Simulation summary

According to HSE06, Mg2Zn3S2SeTe2 (Cm) (remark: doubtful: it includes the strain energy of another functional's geometry) has an alloy formation enthalpy from the Cm parent compounds Zn5S2SeTe2 and Mg5S2SeTe2 of 20.61 meV per atom.